DFT results

With r2SCAN meta-GGA, we obtain for Mg2YSi2 [P4/mmm] a lattice parameter a of 4.172 Å and a cell parameter along the c axis of 5.771 Å.
With r2SCAN meta-GGA, we obtain for calcium on the magnesium site in MgRhPdZn [F-43m] (substituted fraction x = 1/8) a lattice parameter a of 6.140 Å, an avg. dopant–NN distance (8 neighbors) of 2.739 Å and a relative change in mean atomic volume of 2.004 %.
Calculations on bismuth on the zinc site (site 1 of 3) in CdHg2Zn3S6 [P3m1] (substituted fraction x = 1/12) with r2SCAN meta-GGA yield a lattice parameter a of 4.005 Å, a cell parameter along the c axis of 20.04 Å, an avg. dopant–NN distance (4 neighbors) of 2.693 Å and a relative change in mean atomic volume of 2.931 %.
With r2SCAN meta-GGA, we obtain for Cs2RbTiF6 [I4/m] a lattice parameter a of 6.538 Å and a cell parameter along the c axis of 9.358 Å.
With r²SCAN+D3(BJ), we obtain for ruthenium on the niobium site (site 2 of 2) in niobium(IV) selenide (NbSe2) [P63/mmc] (substituted fraction x = 1/16) a lattice parameter a of 3.453 Å, a cell parameter along the c axis of 25.12 Å, an avg. dopant–NN distance (6 neighbors) of 2.536 Å and a relative change in mean atomic volume of -0.513 %.
Calculations on gallium on the indium site in Np2Ni2In [P4/mbm] (substituted fraction x = 1/6) with DFT (PBEsol) (remark: not the ground state) yield a lattice parameter a of 6.915 Å, a cell parameter along the c axis of 3.788 Å, an avg. dopant–NN distance (4 neighbors) of 2.681 Å and a relative change in mean atomic volume of -1.456 %.
Calculations on fluorine on the oxygen site (site 1 of 3) in strontium gallate (SrGa2O4) [Ama2] (substituted fraction x = 1/24) with r2SCAN meta-GGA yield a lattice parameter a of 8.655 Å, a unit-cell parameter b of 9.005 Å, a cell parameter along the c axis of 5.342 Å, an avg. dopant–NN distance (2 neighbors) of 1.986 Å and a relative change in mean atomic volume of 1.473 %.
With r2SCAN meta-GGA, we obtain for Si3C2Ge [Pmn21] a lattice parameter a of 3.121 Å, a unit-cell parameter b of 10.79 Å and a cell parameter along the c axis of 4.567 Å.
With r2SCAN meta-GGA, we obtain for arsenic on the bismuth site in trirutile MgBi2O6 (25% As-doped) a lattice parameter a of 4.737 Å, a cell parameter along the c axis of 9.510 Å, an avg. dopant–NN distance (6 neighbors) of 1.860 Å and a relative change in mean atomic volume of -6.773 %.
With r2SCAN meta-GGA, we obtain for tin on the gallium site in LiAgGa2S4 [I-42m] (substituted fraction x = 1/8) a lattice parameter a of 5.342 Å, a cell parameter along the c axis of 11.83 Å, an avg. dopant–NN distance (4 neighbors) of 2.557 Å and a relative change in mean atomic volume of 2.640 %.
With r2SCAN meta-GGA, we obtain for strontium on the barium site in Ba2Ti5O9 [P4/mmm] (substituted fraction x = 1/4) a lattice parameter a of 3.991 Å, a cell parameter along the c axis of 12.21 Å, an avg. dopant–NN distance (12 neighbors) of 2.815 Å and a relative change in mean atomic volume of -0.980 %.
Calculations on W3S4Te2 [Cm] with r²SCAN+D3(BJ) yield a lattice parameter a of 13.31 Å, a unit-cell parameter b of 3.289 Å and a cell parameter along the c axis of 10.11 Å.
With r2SCAN meta-GGA, we obtain for O substituting for N (next to 3 In and 1 Sc) in Sc2In3AlN6 [P31m] (16.7% O) a lattice parameter a of 5.994 Å, a cell parameter along the c axis of 5.569 Å, an avg. dopant–NN distance (4 neighbors) of 2.183 Å and a relative change in mean atomic volume of 1.214 %.
Calculations on copper on the silver site in YAgAl4Ge2 [R-3m] (substituted fraction x = 1/4) with r2SCAN meta-GGA yield a lattice parameter a of 4.188 Å, a cell parameter along the c axis of 30.91 Å, an avg. dopant–NN distance (8 neighbors) of 2.477 Å and a relative change in mean atomic volume of -1.364 %.
Calculations on YCuMnGe2 [I-4m2] with r2SCAN meta-GGA yield a lattice parameter a of 4.052 Å and a cell parameter along the c axis of 10.62 Å.
Calculations on niobium on the tantalum site in TaIr [P4/mmm] (12.5% Nb-doped) with r2SCAN meta-GGA yield a lattice parameter a of 2.878 Å, a cell parameter along the c axis of 3.826 Å, an avg. dopant–NN distance (12 neighbors) of 2.810 Å and a relative change in mean atomic volume of 0.102 %.
Calculations on Na2MnTiS4 [P2/m] with r2SCAN meta-GGA yield a lattice parameter a of 6.413 Å, a unit-cell parameter b of 3.599 Å and a cell parameter along the c axis of 6.842 Å.
With r2SCAN meta-GGA, we obtain for silver on the vanadium site in alpha-trizinc divanadate (substituted fraction x = 1/4) a lattice parameter a of 6.072 Å, a unit-cell parameter b of 11.74 Å, a cell parameter along the c axis of 8.350 Å, an avg. dopant–NN distance (4 neighbors) of 2.052 Å and a relative change in mean atomic volume of 3.357 %.
Calculations on Cs2SnCl2I2 [I4/mmm] with HSE06 hybrid DFT yield a lattice parameter a of 5.641 Å, a cell parameter along the c axis of 19.31 Å, a density ρ of 3.834 g cm⁻³, an average nearest-neighbor distance of 3.200 Å and a shortest interatomic distance d_min of 2.820 Å. In the lab, it shows a = 5.59, b = 5.59, c = 18.898 Å (single crystal, 293 K, single-crystal X-ray diffraction).
With r2SCAN meta-GGA, we obtain for AgCu9 [P4/m] a lattice parameter a of 5.777 Å, a cell parameter along the c axis of 3.609 Å, a density ρ of 9.371 g cm⁻³, an average nearest-neighbor distance of 2.508 Å and a shortest interatomic distance d_min of 2.492 Å.
Calculations on a substitutional chlorine impurity in elemental silicon (Si) (substituted fraction x = 1/32) with r2SCAN meta-GGA yield a lattice parameter a of 5.471 Å, an avg. dopant–NN distance (4 neighbors) of 2.733 Å and a relative change in mean atomic volume of 1.742 %.
With HSE06 hybrid DFT, we obtain for manganese on the zinc site in zinc-blende ZnS (substituted fraction x = 1/16) a lattice parameter a of 5.439 Å, an avg. dopant–NN distance (4 neighbors) of 2.420 Å and a relative change in mean atomic volume of 0.749 %.
Calculations on Ag2CdSiTe4 [Fmm2] with HSE06 hybrid DFT (remark: doubtful: a label or description may not fit the structure that was computed) yield a lattice parameter a of 8.910 Å and a unit-cell parameter b of 8.914 Å.
Calculations on Mo3Cu4Al4 [Cm] with r2SCAN meta-GGA yield a lattice parameter a of 9.073 Å, a unit-cell parameter b of 3.628 Å and a cell parameter along the c axis of 9.691 Å.